Computed values

When the reaction Al(CH3CH(CH2)CH3)(Cp)* → Al(Cp)* + CH3CH(CH2)CH3* on Al/Cu-terminated θ-CuAl2(101) is calculated with rev-vdW-DF2 (remark: this method puts whole depositions too far uphill), the ΔE_rxn (species adsorbed separately) is -0.20 eV.
When cyclo[C(CF3)CHC(CF3)OSiO]* → SiOC(CF3)(CHC(CF3)(O))* over the (111)-oriented Ir surface is calculated with rev-vdW-DF2 (remark: not checked against measurements), the ΔE_rxn (species adsorbed separately) is 0.25 eV.
We ran r2SCAN on r2SCAN+rVV10 geometries on the reaction Ge-Se + HCl → Ge-Cl + H-Se of one molecule with one Ge-Se bond in amorphous GeSe (at one 2.43 Å bond picked as typical, with the attacked Ge bonded to 2 Se and 1 Ge, and the leaving Se to 2 Ge at an angle of 104° to the bond) (remark: the same calculation in r2SCAN+rVV10 missed its lab check on reaction energies; a learned potential made the glass; the attacked bond doesn't fully break) and found that its product-state energy with the free molecule plus empty glass as the zero of energy (negative = more stable) is 0.88 eV.
When the reaction O-H* + Co(EtCp)2 → O-Co(EtCp)* + EtCpH (first ligand exchange) on α-cristobalite SiO2(101) with 4.9 single Si-OH groups per nm² (1.63 nm² surface cell) is calculated with rev-vdW-DF2//r2SCAN+rVV10 (remark: not checked against measurements; its electronic state is in doubt), the energy of the separated products relative to the separated reactants is 1.23 eV, the energy of the separated products relative to the separated reactants, at the best site found is 1.01 eV and the energy needed to release the adsorbed product into the gas phase is 1.30 eV.
When the reaction SiH2Cl* → SiHCl* + H* (decomposition of an adsorbed fragment; the group's H moves to a surface Si atom that is two bonds from its site) at the two atoms of one dimer (Si-SiH2Cl and Si-Cl) on otherwise adsorbate-free Si(001)-2×1 at +1.5% in-plane strain (2.44 nm² surface cell) is calculated with RPBE//r2SCAN+rVV10 (remark: not checked against measurements; a bare dimer is flat rather than buckled in some state; a ligand bridges two atoms, which the equation doesn't show; a state may be no true minimum; its electronic state is in doubt; on this stretched face a flat dimer may be lower; the reference surface relaxed to a lower form), the energy of the products relative to the reactants is 0.53 eV.
We ran rev-vdW-DF2//r2SCAN+rVV10 on the reaction O-H* + In(acac)3 → O-In(acac)2* + Hacac (first ligand exchange) on hydroxylated wurtzite ZnO(0001) surface with a bridging OH density of 5.6 nm⁻² (1.08 nm² surface cell) (remark: not checked against measurements; the polar slab has an unscreened field) and found that its energy of the separated products relative to the separated reactants is -0.54 eV, its energy of the separated products relative to the separated reactants, at the best site found is -0.73 eV, its pre-desorption reaction energy, from separated reactants to adsorbed products is -1.47 eV and its energy needed to release the adsorbed product into the gas phase is 0.93 eV.
We ran rev-vdW-DF2 on *CH3OH → *CH2OH + *H on NiAl(100) (Al-terminated) (remark: not checked against measurements) and found that its ΔE_rxn (species adsorbed separately) is -0.63 eV.
When the reaction Al-O + H2 → Al-H + H-O of one molecule with one Al-O bond in amorphous Al3O3N (mean over 3 typical bonds) is calculated with PBE0-D3(BJ) on r2SCAN+rVV10 geometries (remark: the same calculation in r2SCAN+rVV10 missed its lab check on reaction energies; a learned potential made the glass; the search is unsure in glasses with a metal; at some sites the attacked bond doesn't fully break), the product-state energy with the free molecule plus empty glass as the zero of energy (negative = more stable) is 1.90 eV.
We ran r2SCAN+rVV10//rev-vdW-DF2 on the reaction SiH* → H* + Si* on Si-terminated Mo3Si(110) precovered with 14.8 Si per nm² (surface cell area 1.35 nm²) (remark: not checked against measurements; an adsorbed state may be short-lived; the surface itself rearranges; the layer has a lower arrangement that the search missed) and found that its ΔE_rxn (species adsorbed separately) is 0.13 eV.
We ran RPBE//rev-vdW-DF2 on the reaction dmap* → CH3CHCH2N(CH3)CH3* + O* on Al-terminated Ni2Al3(10-11) (dmap: 1-dimethylamino-2-propoxide) (remark: not checked against measurements) and found that its ΔE_rxn (species adsorbed separately) is -1.50 eV.
We ran r2SCAN+rVV10//rev-vdW-DF2 on the reaction cyclo[C(CHCH2)CHCHCHCH]* → cyclo[C(CCH2)CHCHCHCH]* + H* on Ni-terminated δ-Ni2Si(100) (axes b < a < c) precovered with 15.3 Si per nm² (1.05 nm² cell) (remark: not checked against measurements; the surface itself rearranges) and found that its ΔE_rxn (species adsorbed separately) is 0.33 eV.
When decomposition of SiH3CH3* to CH3* + SiH3* on t-WSi2(112) with Si termination and a precoverage of 4.0 N(CH3)2/nm² (surface cell area 1.24 nm²) is calculated with rev-vdW-DF2 (remark: not checked against measurements), the ΔE_rxn (species adsorbed separately) is -0.44 eV.
We ran optB88-vdW//rev-vdW-DF2 on the reaction NiO(iPr-dad)* → Ni(iPr-dad)* + O* on Ni(111) (iPr-dad: 1,4-diisopropyl-1,4-diazabutadiene) (remark: this method puts whole depositions too far uphill) and found that its ΔE_rxn (species adsorbed separately) is 0.28 eV.
When the reaction Mo(N(CH3)2)4* → Mo(CH3NCH2)(N(CH3)2)3* + H* on Si-terminated Mo5Si3(110) is calculated with r2SCAN+rVV10//rev-vdW-DF2 (remark: this method puts whole depositions too far uphill), the ΔE_rxn (species adsorbed separately) is -0.49 eV.
We ran rev-vdW-DF2 on the reaction Mo(PF3)* → Mo* + PF3* on Mo/Si-terminated tetragonal MoSi2(110) (remark: this method puts whole depositions too far uphill; a ligand is bound by another atom than usual) and found that its ΔE_rxn (species adsorbed separately) is 0.06 eV.
When the reaction Si-Si + H2 → Si-H + H-Si of one molecule with one Si-Si bond in amorphous SiO_x (x = 1.75) in a supercell of composition Si40O70 (at one 2.33 Å bond picked for a low transition state and as typical, with the attacked Si bonded to 3 O and 1 Si, and the leaving Si to 2 O and 2 Si at angles of 103°, 113° and 114° to the bond) is calculated with rev-vdW-DF2 on r2SCAN+rVV10 geometries (remark: the same calculation in r2SCAN+rVV10 missed its lab check on reaction energies; the glass is a bond-switching model), the product-state energy with the free molecule plus empty glass as the zero of energy (negative = more stable) is 0.62 eV.
We ran rev-vdW-DF2 on r2SCAN+rVV10 geometries on the reaction Si-O + CH3OH → Si-OCH3 + H-O of one molecule with one Si-O bond in amorphous phosphosilicate with a 1:8 phosphorus-to-silicon atom ratio (represented by Si32P4O74) (cleavage of one 1.63 Å bond chosen for a low-lying transition state, between an attacked Si bonded to 4 O and a leaving O bonded to 1 P and 1 Si with a bond angle of 155°) (remark: the same calculation in r2SCAN+rVV10 missed its lab check on reaction energies; the glass is a bond-switching model) and found that its product-state energy with the free molecule plus empty glass as the zero of energy (negative = more stable) is -0.30 eV.
When the reaction Si-O + H2S → Si-SH + H-O of one molecule with one Si-O bond in methyl-terminated OSG (SiCOH) with Me/Si = 1.0 (Si22C22O33H66 cell) (attack on Si bonded to 3 O and 1 C, cleaving one typical 1.61 Å bond to O that bridges 2 Si at 149°) is calculated with rev-vdW-DF2 on r2SCAN+rVV10 geometries (remark: the same calculation in r2SCAN+rVV10 missed its lab check on reaction energies; the glass is a bond-switching model), the product-state energy with the free molecule plus empty glass as the zero of energy (negative = more stable) is 0.95 eV.
We ran HSE06-D3(BJ)//r2SCAN+rVV10 with a ωB97M-V cluster correction on the etch step (*Ge)(*Si)(*SiCl)GeCl + H(g) → (*Ge)(*Si)GeHCl + *SiCl• (H• breaking the Ge-Si dimer bond, from the Ge side) on dimerized Si0.5Ge0.5(100)-(2×1) with all dimer atoms singly capped by chlorine (at a site with one Ge that starts bonded to Cl at 2.16, Si at 2.41, Si at 2.47 and Ge at 2.44 Å, whose 2.47 Å bond breaks, 1.22 nm² cell) (remark: not checked against measurements; one random arrangement of the alloy) and found that its product energy relative to the separated reactants is -1.23 eV.
When scission of surface-bound CH3N(CH3)NH into surface-bound N(CH3)2 and NH on the Hf/N termination of HfN(100) is calculated with optB88-vdW//rev-vdW-DF2 (remark: not checked against measurements), the ΔE_rxn (species adsorbed separately) is -1.19 eV.
When the reaction Zr(CH3O)(MeCp)(CH3)* → Zr(CH3O)(MeCp)* + CH3* on Al-terminated D023-ZrAl3(110) is calculated with r2SCAN+rVV10//rev-vdW-DF2 (remark: this method puts whole depositions too far uphill), the ΔE_rxn (species adsorbed separately) is -0.20 eV.
When the bond-breaking step CH3OH* → CH2OH* + H* on oxygen-precovered molybdenum (110), 8.0 O nm⁻² (surface cell area 1.12 nm²) is calculated with optB88-vdW//rev-vdW-DF2 (remark: not checked against measurements), the ΔE_rxn (species adsorbed separately) is 0.15 eV.
When Cl elimination from adsorbed SiClF2 to adsorbed SiF2 on Si-terminated ZrSi2(021) (lattice axes c < a < b) is calculated with rev-vdW-DF2 (remark: not checked against measurements), the ΔE_rxn (species adsorbed separately) is -0.57 eV.
When scission of surface-bound RuCl(CO) into surface-bound RuCl and CO on the Al/Ru termination of RuAl(110) is calculated with r2SCAN+rVV10//rev-vdW-DF2 (remark: this method puts whole depositions too far uphill; the slab's lower magnetic state isn't used), the ΔE_rxn (species adsorbed separately) is -0.16 eV.